r²SCAN+rVV10 predicts that IrBi3S6 (space group P21/m) has a Bi 6s orbital occupancy per atom of 1.9, a DOS-weighted average of E − E_VBM over occupied Bi 6s states of -10.68 eV, a Bi 6p orbital occupancy per atom of 2.3, an Ir 5d orbital occupancy per atom of 7.6, a DOS-weighted average of E − E_VBM over occupied Ir 5d states of -2.85 eV and a S 3p orbital occupancy per atom of 4.6.
r²SCAN predicts that Ga2Au7Cu2 (space group C2/m) has a Cu 3d orbital occupancy per atom of 9.8, a mean energy of the filled copper 3d states measured from the Fermi level of -2.87 eV, an Au 5d orbital occupancy per atom of 9.7, a mean energy of the filled gold 5d states measured from the Fermi level of -4.58 eV, a Ga 4s orbital occupancy per atom of 1.4 and a mean energy of the filled gallium 4s states measured from the Fermi level of -6.76 eV.
r²SCAN predicts that dipotassium zinc diphosphate (K2ZnP2O7) (space group P42/mnm) has a K 3p orbital occupancy per atom of 6.0, a DOS-weighted average of E − E_VBM over occupied K 3p states of -10.93 eV, a Zn 3d orbital occupancy per atom of 9.9, a DOS-weighted average of E − E_VBM over occupied Zn 3d states of -3.91 eV, a P 3p orbital occupancy per atom of 1.1 and a DOS-weighted average of E − E_VBM over occupied P 3p states of -5.02 eV.
r²SCAN+rVV10 predicts that SnIn4Te7 (space group Pmn21) has a Te 5s orbital occupancy per atom of 1.7, a DOS-weighted average of E − E_VBM over occupied Te 5s states of -10.86 eV, a Te 5p orbital occupancy per atom of 4.3 and a DOS-weighted average of E − E_VBM over occupied Te 5p states of -2.34 eV.
r²SCAN+rVV10 predicts that Y6GeTe3S2 (space group C2/m) has an Y 4d orbital occupancy per atom of 2.1, a Ge 4s orbital occupancy per atom of 1.3, a mean energy of the filled germanium 4s states measured from the Fermi level of -8.75 eV, a Ge 4p orbital occupancy per atom of 3.2, a mean energy of the filled germanium 4p states measured from the Fermi level of -2.24 eV and a Te 5s orbital occupancy per atom of 1.6.
r²SCAN+rVV10 predicts that In2ScLiBr6 (space group P21/c) has a Sc 3d orbital occupancy per atom of 1.5, an In 5s orbital occupancy per atom of 2.0, a DOS-weighted average of E − E_VBM over occupied In 5s states of -2.19 eV, an In 5p orbital occupancy per atom of 0.8, a Br 4p orbital occupancy per atom of 5.4 and a DOS-weighted average of E − E_VBM over occupied Br 4p states of -2.51 eV.
r²SCAN gives Ga8Ir3Er3 (space group Immm) a Ga 4p orbital occupancy per atom of 2.2 and a mean energy of the filled gallium 4p states measured from the Fermi level of -3.61 eV.
r²SCAN gives Zr3Cu4P2 (space group P-62m) a Zr 4d orbital occupancy per atom of 3.3, a mean energy of the filled zirconium 4d states measured from the Fermi level of -2.90 eV, a Cu 3d orbital occupancy per atom of 9.7, a mean energy of the filled copper 3d states measured from the Fermi level of -3.65 eV, a P 3p orbital occupancy per atom of 3.9 and a mean energy of the filled phosphorus 3p states measured from the Fermi level of -4.82 eV.
r²SCAN+rVV10 gives Rb2AgVSe4 (space group Fddd) a Rb 4p orbital occupancy per atom of 6.0, a DOS-weighted average of E − E_VBM over occupied Rb 4p states of -10.66 eV, an Ag 4d orbital occupancy per atom of 9.7, a DOS-weighted average of E − E_VBM over occupied Ag 4d states of -3.86 eV, a V 3d orbital occupancy per atom of 3.8 and a DOS-weighted average of E − E_VBM over occupied V 3d states of -2.27 eV.
r²SCAN gives MnZn4S5 (space group Cm) a Zn 3d orbital occupancy per atom of 10, a DOS-weighted average of E − E_VBM over occupied Zn 3d states of -6.41 eV, a Mn 3d orbital occupancy per atom of 5.3, a DOS-weighted average of E − E_VBM over occupied Mn 3d states of -2.27 eV, a S 3p orbital occupancy per atom of 5.2 and a DOS-weighted average of E − E_VBM over occupied S 3p states of -2.87 eV.
r²SCAN predicts that Ga4NiV3 (space group Pmn21) has a Ga 4p orbital occupancy per atom of 2.4 and a mean energy of the filled gallium 4p states measured from the Fermi level of -3.79 eV.
r²SCAN predicts that scandium monoselenide (ScSe) (space group P63/mmc) has a Sc 3d orbital occupancy per atom of 1.9, a mean energy of the filled scandium 3d states measured from the Fermi level of -3.06 eV, a Se 4p orbital occupancy per atom of 4.7 and a mean energy of the filled selenium 4p states measured from the Fermi level of -4.87 eV.
r²SCAN+U+rVV10 gives NiRb2Br4Cl2 (space group I4/mmm) a Cl 3p orbital occupancy per atom of 5.5 and a mean energy of the filled chlorine 3p states measured from the Fermi level of -2.05 eV.
r²SCAN predicts that Al3Zn2Hf (space group Cmmm) has a Hf 5d orbital occupancy per atom of 3.7, a mean energy of the filled hafnium 5d states measured from the Fermi level of -2.42 eV, a Zn 3d orbital occupancy per atom of 9.9, a mean energy of the filled zinc 3d states measured from the Fermi level of -7.92 eV, an Al 3p orbital occupancy per atom of 2.5 and a mean energy of the filled aluminum 3p states measured from the Fermi level of -3.94 eV.
r²SCAN predicts that CoMgSi3 (space group Cmmm) has a Co 3d orbital occupancy per atom of 8.2, a mean energy of the filled cobalt 3d states measured from the Fermi level of -2.24 eV, a Si 3p orbital occupancy per atom of 3.0 and a mean energy of the filled silicon 3p states measured from the Fermi level of -4.07 eV.
r²SCAN+rVV10 gives C11H9AgCl4N2O2 (space group P21) an Ag 4d orbital occupancy per atom of 9.8, a DOS-weighted average of E − E_VBM over occupied Ag 4d states of -2.46 eV, a C 2p orbital occupancy per atom of 2.6, a DOS-weighted average of E − E_VBM over occupied C 2p states of -6.21 eV, an O 2p orbital occupancy per atom of 4.7 and a DOS-weighted average of E − E_VBM over occupied O 2p states of -3.49 eV.